First-principles data

We ran r2SCAN on a Zn atom (with a share of the trapped electrons; neighbours O at 1.95 and 1.96 Å; nearest metal In at 2.72 Å; 1.53 Å from the defect) at an O vacancy holding one H (charge -1; as H on metal; the missing O was bonded to 1 In and 3 Zn; nearest metals Zn at 1.5 Å, Zn at 2.0 Å, Zn at 2.1 Å, In at 2.1 Å and In at 3.5 Å) in amorphous InZnO_x (In/Zn = 1/3) (remark: a learned potential made the glass; it may ionize in a larger cell; metals trap two of the electrons, and in HSE06 such forms are almost never as stable as charge +1) and found that its gain ΔNs in sphere-integrated s-state occupation, referenced to the same atom in the defect-free system is 0.09.

We ran r2SCAN on an In atom (with a share of the trapped electrons; neighbours O at 2.09, 2.15, 2.38 and 2.54 Å; nearest metal Zn at 2.61 Å; 3.06 Å from the defect) at interstitial H (charge -1; as a hydroxyl; nearest metals In at 2.7 Å, In at 2.7 Å, In at 2.9 Å, In at 3.1 Å and Zn at 3.1 Å) in amorphous In-Zn oxide (In:Zn = 1:1) (remark: a learned potential made the glass; it may ionize in a larger cell; metals trap two of the electrons, and in HSE06 such forms are almost never as stable as charge +1; includes a lasting rearrangement of the glass) and found that its gain ΔNs in sphere-integrated s-state occupation, referenced to the same atom in the defect-free system is 0.16.

When a Zn atom (with a share of the trapped electrons; neighbours O at 1.93 and 1.98 Å; nearest metal Zn at 2.47 Å; 1.63 Å from the defect) at an O vacancy holding one H (charge -1; as H on metal; the missing O was bonded to 1 Ga and 3 Zn; nearest metals Zn at 1.4 Å, Zn at 1.4 Å, Zn at 1.6 Å, Zn at 3.4 Å and Zn at 3.4 Å) in amorphous In-Ga-Zn-O (In:Ga:Zn = 1:3:6) is calculated with r2SCAN (remark: a learned potential made the glass; metals trap two of the electrons, and in HSE06 such forms are almost never as stable as charge +1), the gain ΔNs in sphere-integrated s-state occupation, referenced to the same atom in the defect-free system is 0.10.

When an In atom (with a share of the trapped electrons; neighbours O at 2.11, 2.12 and 2.13 Å; nearest metal In at 2.68 Å; 2.64 Å from the defect) at an O vacancy holding one H (charge -1; as H on metal; the missing O was bonded to 1 In, 1 Ga and 1 Zn; nearest metals Ga at 1.8 Å, Zn at 1.9 Å, In at 2.6 Å, Ga at 2.8 Å and Ga at 3.4 Å) in a-InGaZnO4 at a low density of 5.53 g/cm³ is calculated with r2SCAN (remark: a learned potential made the glass; metals trap two of the electrons, and in HSE06 such forms are almost never as stable as charge +1), the gain ΔNs in sphere-integrated s-state occupation, referenced to the same atom in the defect-free system is 0.18.

We ran r2SCAN on a Ga atom (with a share of the trapped electrons; neighbours O at 1.92, 1.96, 2.03 and 2.18 Å; nearest metal Ga at 2.48 Å; 4.47 Å from the defect) at interstitial H (charge -1; as a hydroxyl; nearest metals Ga at 2.4 Å, Ga at 2.4 Å, In at 2.5 Å, In at 2.6 Å and Ga at 3.0 Å) in amorphous InGaO_x (In/Ga = 1/5) (remark: a learned potential made the glass; metals trap two of the electrons, and in HSE06 such forms are almost never as stable as charge +1) and found that its gain ΔNs in sphere-integrated s-state occupation, referenced to the same atom in the defect-free system is 0.11.

We ran r2SCAN on a Ga atom (with a share of the trapped electrons; neighbours O at 1.86, 1.86 and 1.92 Å; nearest metal In at 2.61 Å; 2.62 Å from the defect) at an O vacancy holding one H (charge -1; as H on metal; the missing O was bonded to 3 In and 1 Ga; nearest metals In at 2.2 Å, In at 2.2 Å, Ga at 2.6 Å, In at 2.9 Å and In at 3.0 Å) in amorphous In-Ga-Zn-O (In:Ga:Zn = 4:1:1) (remark: a learned potential made the glass; metals trap two of the electrons, and in HSE06 such forms are almost never as stable as charge +1; includes a lasting rearrangement of the glass) and found that its gain ΔNs in sphere-integrated s-state occupation, referenced to the same atom in the defect-free system is 0.14.

When a Ga atom (with a share of the trapped electrons; neighbours O at 1.87, 1.91 and 1.92 Å; nearest metal In at 2.67 Å; 1.65 Å from the defect) at an O vacancy (charge 0; the missing O was bonded to 1 In and 1 Ga; nearest metals Ga at 1.6 Å, In at 1.7 Å, Ga at 2.8 Å, Zn at 3.0 Å and Ga at 3.7 Å) in amorphous In-Ga-Zn-O (In:Ga:Zn = 1:4:1) is calculated with r2SCAN (remark: a learned potential made the glass), the gain ΔNs in sphere-integrated s-state occupation, referenced to the same atom in the defect-free system is 0.09.

We ran r2SCAN on an In atom (with a share of the trapped electrons; neighbours O at 2.11, 2.17 and 2.19 Å; nearest metal In at 2.91 Å; 3.69 Å from the defect) at interstitial H (charge -1; as a hydroxyl; nearest metals Zn at 2.5 Å, Ga at 2.5 Å, In at 2.8 Å, Zn at 2.8 Å and In at 3.0 Å) in amorphous In-Ga-Zn oxide (In:Ga:Zn = 2:2:1) (remark: a learned potential made the glass; metals trap two of the electrons, and in HSE06 such forms are almost never as stable as charge +1) and found that its gain ΔNs in sphere-integrated s-state occupation, referenced to the same atom in the defect-free system is 0.14.

We ran r2SCAN on a Ga atom (with a share of the trapped electrons; neighbours O at 1.82, 1.96 and 1.97 Å; nearest metal Ga at 2.42 Å; 1.64 Å from the defect) at an O vacancy (charge 0; the missing O was bonded to 2 Ga and 2 Zn; nearest metals Ga at 1.6 Å, Ga at 1.7 Å, Zn at 2.6 Å, Zn at 2.8 Å and Zn at 3.3 Å) in amorphous GaZnO_x (Ga/Zn = 1/2) (remark: a learned potential made the glass; includes a lasting rearrangement of the glass) and found that its gain ΔNs in sphere-integrated s-state occupation, referenced to the same atom in the defect-free system is 0.08.

We ran r2SCAN on an In atom (with a share of the trapped electrons; neighbours O at 2.16, 2.17, 2.20 and 2.25 Å; H at 2.32 Å; nearest metal In at 2.88 Å; 2.04 Å from the defect) at an O vacancy holding one H (charge -1; as H on metal; the missing O was bonded to 2 In, 1 Ga and 1 Zn; nearest metals Zn at 1.9 Å, In at 2.0 Å, In at 2.5 Å, Ga at 2.6 Å and Zn at 3.2 Å) in amorphous In-Ga-Zn-O (In:Ga:Zn = 2:1:2) (remark: a learned potential made the glass; metals trap two of the electrons, and in HSE06 such forms are almost never as stable as charge +1) and found that its gain ΔNs in sphere-integrated s-state occupation, referenced to the same atom in the defect-free system is 0.10.

When an In atom (with a share of the trapped electrons; neighbours O at 2.10, 2.23, 2.31 and 2.47 Å; nearest metal Zn at 2.65 Å; 2.6 Å from the defect) at interstitial H (charge -1; as a hydroxyl; nearest metals Zn at 2.5 Å, In at 2.6 Å, In at 2.6 Å, Ga at 2.7 Å and Zn at 2.9 Å) in amorphous In-Ga-Zn-O (In:Ga:Zn = 5:1:6) is calculated with r2SCAN (remark: a learned potential made the glass; it may ionize in a larger cell; metals trap two of the electrons, and in HSE06 such forms are almost never as stable as charge +1), the gain ΔNs in sphere-integrated s-state occupation, referenced to the same atom in the defect-free system is 0.16.

When a Ga atom (with a share of the trapped electrons; neighbours O at 1.83, 1.86 and 1.89 Å; nearest metal In at 2.70 Å; 4.4 Å from the defect) at interstitial H (charge -1; as a hydroxyl; nearest metals In at 2.6 Å, Ga at 2.6 Å, In at 2.6 Å, Ga at 2.9 Å and Ga at 3.3 Å) in amorphous In-Ga-Zn-O (In:Ga:Zn = 1:2:1) is calculated with r2SCAN (remark: a learned potential made the glass; metals trap two of the electrons, and in HSE06 such forms are almost never as stable as charge +1; includes a lasting rearrangement of the glass), the gain ΔNs in sphere-integrated s-state occupation, referenced to the same atom in the defect-free system is 0.05.

We ran r2SCAN on a Ga atom (with a share of the trapped electrons; neighbours O at 1.94, 2.00 and 2.02 Å; nearest metal Zn at 2.40 Å; 3.71 Å from the defect) at interstitial H (charge -1; as a hydroxyl; nearest metals Ga at 2.4 Å, Ga at 2.6 Å, Ga at 2.6 Å, Ga at 2.8 Å and Zn at 2.8 Å) in amorphous Ga-Zn oxide (Ga:Zn = 5:1) (remark: a learned potential made the glass; it may ionize in a larger cell; metals trap two of the electrons, and in HSE06 such forms are almost never as stable as charge +1; includes a lasting rearrangement of the glass) and found that its gain ΔNs in sphere-integrated s-state occupation, referenced to the same atom in the defect-free system is 0.22.

We ran r2SCAN on an In atom (with a share of the trapped electrons; neighbours O at 2.10, 2.10 and 2.20 Å; nearest metal Ga at 2.60 Å; 2.92 Å from the defect) at interstitial H (charge -1; as a hydroxyl; nearest metals Ga at 2.5 Å, In at 2.6 Å, In at 2.8 Å, In at 2.9 Å and In at 3.0 Å) in amorphous InGaO_x (In/Ga = 1/1) (remark: a learned potential made the glass; metals trap two of the electrons, and in HSE06 such forms are almost never as stable as charge +1; includes a lasting rearrangement of the glass) and found that its gain ΔNs in sphere-integrated s-state occupation, referenced to the same atom in the defect-free system is 0.16.

When a Ga atom (with a share of the trapped electrons; neighbours O at 1.83, 1.85 and 1.90 Å; nearest metal In at 2.64 Å; 2.47 Å from the defect) at an O vacancy holding one H (charge -1; as H on metal; the missing O was bonded to 2 In and 2 Zn; nearest metals Zn at 2.0 Å, In at 2.3 Å, In at 2.4 Å, Ga at 2.5 Å and Zn at 2.6 Å) in amorphous In-Ga-Zn-O (In:Ga:Zn = 3:1:1) is calculated with r2SCAN (remark: a learned potential made the glass; it may ionize in a larger cell; metals trap two of the electrons, and in HSE06 such forms are almost never as stable as charge +1), the gain ΔNs in sphere-integrated s-state occupation, referenced to the same atom in the defect-free system is 0.07.

When an In atom (with a share of the trapped electrons; neighbours O at 2.08, 2.11 and 2.13 Å; nearest metal Zn at 2.63 Å; 3.43 Å from the defect) at interstitial H (charge -1; as a hydroxyl; nearest metals Zn at 2.3 Å, Zn at 2.3 Å, Zn at 2.5 Å, In at 2.7 Å and In at 3.1 Å) in amorphous In-Ga-Zn-O (In:Ga:Zn = 4:2:3) is calculated with r2SCAN (remark: a learned potential made the glass; it may ionize in a larger cell; metals trap two of the electrons, and in HSE06 such forms are almost never as stable as charge +1), the gain ΔNs in sphere-integrated s-state occupation, referenced to the same atom in the defect-free system is 0.15.

When a Zn atom (with a share of the trapped electrons; neighbours O at 1.92, 1.96 and 2.31 Å; nearest metal Ga at 2.60 Å; 1.61 Å from the defect) at an O vacancy (charge 0; the missing O was bonded to 1 Ga and 2 Zn; nearest metals Ga at 1.6 Å, Zn at 1.6 Å, Zn at 1.7 Å, Zn at 3.2 Å and Ga at 3.3 Å) in amorphous Ga-Zn oxide (Ga:Zn = 1:5) is calculated with r2SCAN (remark: a learned potential made the glass), the gain ΔNs in sphere-integrated s-state occupation, referenced to the same atom in the defect-free system is 0.05.

When a Ga atom (with a share of the trapped electrons; neighbours O at 1.82, 1.89 and 1.89 Å; nearest metal In at 3.05 Å; 1.81 Å from the defect) at an O vacancy (charge 0; the missing O was bonded to 2 In and 1 Ga; nearest metals Ga at 1.8 Å, In at 2.1 Å, In at 2.6 Å, In at 3.1 Å and In at 3.2 Å) in amorphous In-Ga-Zn oxide (In:Ga:Zn = 10:1:1) is calculated with r2SCAN (remark: a learned potential made the glass; it may ionize in a larger cell), the gain ΔNs in sphere-integrated s-state occupation, referenced to the same atom in the defect-free system is 0.08.

We ran r2SCAN on an In atom (with a share of the trapped electrons; neighbours O at 2.10, 2.14, 2.20 and 2.43 Å; nearest metal Zn at 2.76 Å; 3.35 Å from the defect) at an O vacancy holding one H (charge -1; as H on metal; the missing O was bonded to 1 In, 1 Ga and 2 Zn; nearest metals Zn at 1.9 Å, Zn at 1.9 Å, In at 2.5 Å, Ga at 2.9 Å and In at 3.4 Å) in amorphous In-Ga-Zn-O (In:Ga:Zn = 1:1:2) (remark: a learned potential made the glass; it may ionize in a larger cell; metals trap two of the electrons, and in HSE06 such forms are almost never as stable as charge +1; includes a lasting rearrangement of the glass) and found that its gain ΔNs in sphere-integrated s-state occupation, referenced to the same atom in the defect-free system is 0.17.

When an In atom (with a share of the trapped electrons; neighbours O at 2.20, 2.24 and 2.30 Å; nearest metal In at 2.89 Å; 1.87 Å from the defect) at an O vacancy (charge 0; the missing O was bonded to 4 In; nearest metals In at 1.9 Å, In at 2.1 Å, In at 2.3 Å, In at 3.0 Å and Ga at 3.2 Å) in amorphous InGaO_x (In/Ga = 3/1) is calculated with r2SCAN (remark: a learned potential made the glass; it may ionize in a larger cell), the gain ΔNs in sphere-integrated s-state occupation, referenced to the same atom in the defect-free system is 0.26.

When a Ga atom (with a share of the trapped electrons; neighbours O at 1.87, 1.88 and 1.97 Å; nearest metal Ga at 2.47 Å; 1.71 Å from the defect) at an O vacancy (charge 0; the missing O was bonded to 3 Ga; nearest metals Ga at 1.4 Å, Ga at 1.7 Å, Ga at 2.1 Å, Ga at 3.5 Å and Ga at 3.5 Å) in amorphous In-Ga-Zn-O (In:Ga:Zn = 1:3:2) is calculated with r2SCAN (remark: a learned potential made the glass), the gain ΔNs in sphere-integrated s-state occupation, referenced to the same atom in the defect-free system is 0.11.

When a Zn atom (with a share of the trapped electrons; neighbours O at 1.89, 1.98 and 2.06 Å; nearest metal Zn at 2.46 Å; 2.44 Å from the defect) at interstitial H (charge -1; as a hydroxyl; nearest metals Zn at 2.4 Å, Zn at 2.5 Å, Zn at 2.5 Å, Zn at 2.5 Å and Zn at 2.6 Å) in amorphous InZnO_x (In/Zn = 1/5) is calculated with r2SCAN (remark: a learned potential made the glass; it may ionize in a larger cell; metals trap two of the electrons, and in HSE06 such forms are almost never as stable as charge +1), the gain ΔNs in sphere-integrated s-state occupation, referenced to the same atom in the defect-free system is 0.09.

We ran r2SCAN on a Ga atom (with a share of the trapped electrons; neighbours O at 1.85, 1.87 and 1.98 Å; nearest metal Ga at 2.60 Å; 1.66 Å from the defect) at an O vacancy (charge 0; the missing O was bonded to 2 Ga and 1 Zn; nearest metals Ga at 1.5 Å, Ga at 1.7 Å, Zn at 2.2 Å, Ga at 3.2 Å and Ga at 3.3 Å) in amorphous GaZnO_x (Ga/Zn = 2/1) (remark: a learned potential made the glass) and found that its gain ΔNs in sphere-integrated s-state occupation, referenced to the same atom in the defect-free system is 0.08.

When a Ga atom (with a share of the trapped electrons; neighbours O at 1.83, 1.87 and 1.91 Å; nearest metal Ga at 2.64 Å; 1.58 Å from the defect) at an O vacancy (charge 0; the missing O was bonded to 1 In and 2 Ga; nearest metals Ga at 1.6 Å, Ga at 1.6 Å, In at 2.1 Å, Zn at 3.2 Å and In at 3.2 Å) in amorphous In-Ga-Zn-O (In:Ga:Zn = 2:1:1) is calculated with r2SCAN (remark: a learned potential made the glass), the gain ΔNs in sphere-integrated s-state occupation, referenced to the same atom in the defect-free system is 0.06.